{"compound": "chalcopyrite As₂CdSi", "method": "DD-RSH-CAM with spin-orbit coupling", "offset of the lowest direct gap above the band gap calculated with DD-RSH-CAM [eV]": 0.00}